{"compound": "TiNi15Ge4", "space_group": "P4/mmm", "method": "r²SCAN", "reflectivity (450 nm) [%]": 58, "reflectivity (550 nm) [%]": 65, "reflectivity (633 nm) [%]": 69, "reflectivity (650 nm) [%]": 70}